Calculated properties

With r2SCAN, we obtain for VFe3Si4 in R3 a total magnetic moment per atom of 0.00 Bohr magnetons per atom.